rhombohedral ordered YSc0.5Al0.5N2 (R-3m), neutral antisite aluminum on the scandium sublattice, 32-atom cell by B3LYP => calculated widest DOS gap near the Fermi level E_F 1.847 eV, calculated E_LUMO − E_HOMO 1.847 eV
cubic Au1 Ni2 Sn1 (Fm-3m) by DFT-PBE => near-Fermi-level density of states (DOS, window half-width ≈ 0.2 eV) 0.517 states/eV per atom, mean Fermi velocity ⟨v_F⟩ 6.811 10⁵ m/s
tetragonal Li3 P1 S2 Se2 (P-421m), (1 0 0) surface plane, 9.2 Å film by DFT (r2SCAN) => calculated band-gap energy 2.37 eV
trigonal Ge (P-3m1), substitutional tin, 1 in 36 by PET-OMat-S (machine-learned potential) => ΔE_sub 0.22 eV
orthorhombic Al2 Cu1 Ru1 (Cmmm), neutral antisite ruthenium on the copper sublattice (next to 8 Al, 3 Cu and 3 Ru), 32-atom cell by LAK => near-Fermi-level density of states (DOS, window half-width ≈ 0.4 eV) 0.261 states/eV per atom
tetragonal Pd2 Pt1 (I4/mmm), (0 0 1) surface plane, 17.8 Å film by DFT-PBEsol => near-Fermi-level density of states (DOS, window half-width ≈ 0.2 eV) 2.141 states/eV per atom
rhombohedral O3 Sc2 (R-3c), (0001) surface plane, 4.8 Å film by DFT-PBEsol (remark: doubtful: it includes the strain energy of another functional's geometry) => γ_surf 1.53 J m⁻²
B2 ScRu, (1 1 0) surface plane, 4.5 Å film by DFT-PBEsol => work function Φ 3.62 eV
ordered Ta0.5Nb0.5S2, atomically thin sheet by DFT (LDA) => calculated band-gap energy 0.00 eV
trigonal ordered HgS0.5Se0.5 (P3m1), (11-20) surface plane, 4.3 Å film by PW91 (remark: doubtful: it includes the strain energy of another functional's geometry) => γ_surf 0.09 J m⁻²
rutile GeO2 (P42/mnm), (110) surface, 15.6 Å film by r²SCAN+rVV10 => conduction band minimum below the vacuum level 6.03 eV
monoclinic Hf1 S1 Se1 (C2/m), atomically thin sheet, 2 layers by r²SCAN+D3(BJ) => m_e* 0.37 mₑ